1. CeVI6 (P-31m): r²SCAN+U+rVV10 total magnetic moment per atom 0.38 Bohr magnetons per atom
2. LiCaGdSe3 (C2/m): r2SCAN meta-GGA total magnetic moment per atom 0.00 Bohr magnetons per atom
3. Bi2AmO4Br (P4/mmm): r2SCAN meta-GGA total magnetic moment per atom 0.00 Bohr magnetons per atom
4. Mn4SiSb2 (I4/mcm): r2SCAN meta-GGA total magnetic moment per atom 0.00 Bohr magnetons per atom